compound, method, most stable charge with Fermi level in mid gap [e], highest stable charge [e], lowest stable charge [e]
Fe_Zr point defect in suspended monolayer 1T-ZrSe2, HSE06, -1, 0.00, -2